Au deposited on Pd(100) at 290 K and 0.003 ML/s | PBE hop and exchange barriers with kinetic Monte Carlo | fraction of atoms incorporated into the seed layer by exchange: 0.0 %
Ag on Ag(100) at +2% strain, at 220 K and 0.001 ML/s | PBE hop and exchange barriers with kinetic Monte Carlo | fraction of atoms incorporated into the seed layer by exchange: 0.0 %
Pd/Pd(100) at −2% strain, 505 K and 0.5 ML/s | PBE hop and exchange barriers with kinetic Monte Carlo | fraction of atoms incorporated into the seed layer by exchange: 0.0 %
Pd deposited on Rh(100) at 570 K and 70 ML/s | PBE hop and exchange barriers with kinetic Monte Carlo | fraction of atoms incorporated into the seed layer by exchange: 0.0 %
homoepitaxial Rh(100) film grown at 670 K and 0.5 ML/s | PBE hop and exchange barriers with kinetic Monte Carlo | fraction of atoms incorporated into the seed layer by exchange: 0.0 %
Ag deposited on Pd(100) at 425 K and 100 ML/s | PBE hop and exchange barriers with kinetic Monte Carlo | fraction of atoms incorporated into the seed layer by exchange: 0.0 %
Al/Al(100) at −2% strain, 285 K and 0.5 ML/s | PBE hop and exchange barriers with kinetic Monte Carlo | fraction of atoms incorporated into the seed layer by exchange: 0.0 %